Simulation summary

PBE0 predicts that Zn2CdMgSe2S2 (Cm) (remark: doubtful: it includes the strain energy of another functional's geometry) has a mixing enthalpy with respect to Cm MgCdZn2Se4 and Cm MgCdZn2S4 of -0.377 meV per atom.